Calculations on the (001) surface plane of SrHN [No. 63] (13.6 Å film) with HISS yield a computed VBM–CBM gap of 2.6 eV.

With HSE06, we obtain for the (010) surface plane of Sr2PbSnO6 [No. 14] (8.8 Å film) a computed VBM–CBM gap of 2.2 eV.

Calculations on the (10-10) surface plane of Hf6ZrTi2 [No. 191] (16.8 Å film) with r2SCAN yield a computed VBM–CBM gap of 0.0 eV.

Calculations on SrSn2O3 [No. 63] with PBEsol yield a computed VBM–CBM gap of 0.3 eV.

Calculations on the (001) surface of Cd4HgO5 [I4/m] (7.1 Å film) with HSE06 (remark: doubtful) yield a computed VBM–CBM gap of 0.6 eV.

Calculations on the (100) surface plane of LaCoBN [No. 129] (12.9 Å film) with PBEsol+DMFT yield a computed VBM–CBM gap of 0.0 eV.

Calculations on the (110) surface plane of ordered Ga0.5Al0.5As0.5Sb0.5 [No. 26] (14.4 Å film) with WC yield a computed VBM–CBM gap of 0.9 eV.

Calculations on Mg2CdHf3N6 [P31m] with rSCAN yield a computed VBM–CBM gap of 2.5 eV.

With mBEEF, we obtain for the (010) surface plane of AgInTiS3 [No. 63] (15.1 Å film) (remark: doubtful: the gap is so narrow that the bands may be crossed or inverted) a computed VBM–CBM gap of 0.1 eV.

With LDA, we obtain for Ca2ScBiO6 [No. 14] a computed VBM–CBM gap of 2.3 eV.

Calculations on ordered Mg6ZnIn0.5Ga1.5 [No. 174] with PBEsol yield a computed VBM–CBM gap of 0.0 eV.

Calculations on NiCu [No. 166] with HSE06 yield a computed VBM–CBM gap of 0.0 eV.

With HSE06, we obtain for Ga4P3Bi [No. 215] a computed VBM–CBM gap of 0.7 eV.

Calculations on an isolated sheet of ZrSnSe4 [No. 10] (2 layers) with r2SCAN+D3(BJ) yield a computed VBM–CBM gap of 0.0 eV.

Calculations on InAl3AsSb3 [Pm] with M06 yield a computed VBM–CBM gap of 1.2 eV.

With HSE06, we obtain for the (100) surface plane of RuIr2Cu2Al4 [No. 119] (6.1 Å film) a computed VBM–CBM gap of 0.0 eV.